{"compound": "α-cristobalite SiO2(101) with 4.9 single silanols per nm²", "system": "reaction O-GaCl2* + H2O → O-GaCl(OH)* + HCl (co-reactant's ligand exchange; following O-H* + GaCl3 → O-GaCl2* + HCl; the grafted Ga is bonded to one O and one OH of the surface), 1.63 nm² cell", "method": "transition-state theory on r2SCAN+rVV10", "remark": "this method missed its lab check on barriers; a higher saddle may lie on the way", "common logarithm of the rate coefficient in s⁻¹ for reaction from the adsorbed state at T = 400 °C": 2.7}
{"compound": "dimerized silicon (100)-(2×1) with one Si–H bond per dimer atom", "system": "reaction Si-H* + BCl3 → Si-Cl* + BHCl2 (ligand's swap with surface hydrogen), simulation box cross-sectional area: 1.18 nm2", "method": "transition-state theory on HSE06-D3(BJ)//r2SCAN+rVV10 with a ωB97M-V cluster correction", "remark": "not checked against measurements", "common logarithm of the rate coefficient in s⁻¹ for reaction from the adsorbed state at T = 300 °C": 5.5, "common logarithm of the rate coefficient in s⁻¹ for reaction from the adsorbed state at T = 400 °C": 6.4}
{"compound": "Ge(100)-(2×1) with each dimer carrying OH on one atom and H on the other, OH always on the same side of the row", "system": "reaction O-H* + SiCl4 → O-SiCl3* + HCl (first ligand exchange), slab model with a 1.28 nm² lateral cell", "method": "transition-state theory on HSE06-D3(BJ)//r2SCAN+rVV10", "remark": "r2SCAN+rVV10 missed its lab check on barriers", "log10 of the rate coefficient in s⁻¹ for crossing the barrier out of the adsorbed state at 300 °C": 10.2, "log10 of the rate coefficient in s⁻¹ for crossing the barrier out of the adsorbed state at 400 °C": 10.7}
{"compound": "hydroxylated α-Al2O3(0001) surface bearing 15.3 bridging OH per nm²", "system": "reaction O-H* + GeCl4 → O-GeCl3* + HCl (first ligand exchange), simulation box cross-sectional area: 1.37 nm2", "method": "transition-state theory on rev-vdW-DF2//r2SCAN+rVV10", "remark": "r2SCAN+rVV10 missed its lab check on barriers", "common logarithm of the rate coefficient in s⁻¹ for reaction from the adsorbed state at T = 300 °C": 7.6, "common logarithm of the rate coefficient in s⁻¹ for reaction from the adsorbed state at T = 400 °C": 8.3}
{"compound": "β-Si3N4(0001) surface with 6.0 NH2/nm² and 6.0 NH/nm²", "system": "reaction N-H* + N-Zr(C5H5)(NMe2)2* → (N)2Zr(C5H5)(NMe2)* + HNMe2 (later ligand exchange; following N-H* + ZrCp(NMe2)3 → N-Zr(C5H5)(NMe2)2* + HNMe2; the grafted Zr is bonded to one NH of the surface), simulation box cross-sectional area: 1.50 nm2", "method": "transition-state theory on HSE06-D3(BJ)//r2SCAN+rVV10 with a ωB97M-V cluster correction", "remark": "r2SCAN+rVV10 missed its lab check on barriers; may be largely strain", "base-10 logarithm of the rate constant in s⁻¹ for crossing the activation barrier at 100 °C": 2.0, "base-10 logarithm of the rate constant in s⁻¹ for crossing the activation barrier at 200 °C": 4.2, "base-10 logarithm of the rate constant in s⁻¹ for crossing the activation barrier at 300 °C": 5.7, "base-10 logarithm of the rate constant in s⁻¹ for crossing the activation barrier at 400 °C": 6.7}